First-principles data

Cl/Si(100)-(2×1) with Cl-Si-Si-Cl dimers, etch step (*Si)2(*SiCl)SnCl + Cl2(g) → (*Si)(*SiCl)SnCl2 + *SiCl (Cl2 breaking the Sn-Si back bond; Sn in place of the reacting Si atom), periodic slab with a lateral area of 1.18 nm² / transition-state theory on HSE06-D3(BJ)//r2SCAN+rVV10 with a ωB97M-V cluster correction (remark: r2SCAN+rVV10 missed its lab check on barriers; a higher saddle may lie on the way; a lower path may exist) / log10 reaction rate (s⁻¹ per free site, from gas, 1 Torr, 25 °C): -12.8 / log10 reaction rate (s⁻¹ per free site, from gas, 1 Torr, 250 °C): -6.4 / log10 reaction rate (s⁻¹ per free site, from gas, 1 Torr, 600 °C): -2.9 / log₁₀ of the surface reaction rate constant k (s⁻¹) from the adsorbed state at 25 °C: -5.6 / log₁₀ of the surface reaction rate constant k (s⁻¹) from the adsorbed state at 250 °C: 1.7
hydroxylated (101) surface of α-cristobalite SiO2, 4.9 OH nm⁻², all single silanols, reaction O-AlMe(OiPr)* + NH3 → O-Al(NH2)(OiPr)* + CH4 (co-reactant's ligand exchange; following O-H* + AlMe2(OiPr) → O-AlMe(OiPr)* + CH4; the grafted Al is bonded to one O and one OH of the surface), 1.63 nm² slab cell / transition-state theory on rev-vdW-DF2//r2SCAN+rVV10 (remark: r2SCAN+rVV10 missed its lab check on barriers) / base-10 logarithm of the per-site rate (s⁻¹, per free site) of barrier crossing from the gas at 1 Torr and 100 °C: -7.3 / base-10 logarithm of the per-site rate (s⁻¹, per free site) of barrier crossing from the gas at 1 Torr and 200 °C: -5.2 / base-10 logarithm of the per-site rate (s⁻¹, per free site) of barrier crossing from the gas at 1 Torr and 300 °C: -3.8 / base-10 logarithm of the per-site rate (s⁻¹, per free site) of barrier crossing from the gas at 1 Torr and 400 °C: -2.8 / log10 k (s⁻¹) for barrier crossing from the adsorbed state, 100 °C: -6.4 / log10 k (s⁻¹) for barrier crossing from the adsorbed state, 200 °C: -2.3
H-covered Si(001)-2×1, with one Ge atom just under the site, reaction SiCl2(g) + H* → SiHCl2* (insertion in a surface bond) at a surface Si atom, 2.36 nm² slab cell / transition-state theory on HSE06-D3(BJ)//r2SCAN+rVV10 (remark: not checked against measurements) / base-10 logarithm of the per-site rate (s⁻¹, per free site) of barrier crossing from the gas at 1 Torr and 400 °C: 2.2 / base-10 logarithm of the per-site rate (s⁻¹, per free site) of barrier crossing from the gas at 1 Torr and 600 °C: 2.1 / base-10 logarithm of the per-site rate (s⁻¹, per free site) of barrier crossing from the gas at 1 Torr and 800 °C: 2.0 / base-10 logarithm of the per-site rate (s⁻¹, per free site) of barrier crossing from the gas at 1 Torr and 1000 °C: 2.0 / log10 k (s⁻¹) for barrier crossing from the adsorbed state, 400 °C: 6.7 / log10 k (s⁻¹) for barrier crossing from the adsorbed state, 600 °C: 8.0